{"formula": "decomposition of adsorbed Ti(cyclo[CCHCHCHCHCH])(C₆H₆) to adsorbed Ti(C₆H₆) and adsorbed cyclo[CCHCHCHCHCH] on the aluminum-terminated (110) surface of Al₃Ti", "xc": "harmonic transition-state theory on r2SCAN+rVV10//rev-vdW-DF2", "remark": "the same calculation in rev-vdW-DF2 missed its lab check on barriers", "log10 of the forward rate constant in s⁻¹ (200 °C)": 11.7, "log10 of the forward rate constant in s⁻¹ (300 °C)": 11.9, "log10 of the forward rate constant in s⁻¹ (400 °C)": 12.0, "log10 of the backward rate constant in s⁻¹ (300 °C, per site at unit coverages)": 7.9}